Calculated properties

Sr2SF2 (P-3m1); optB86b-vdW; formation energy from the elements: -3.36 eV atom⁻¹
LuTaW₄ (F4̄3m, no. 216); DFT-r2SCAN; formation energy from the elements: 0.03 eV atom⁻¹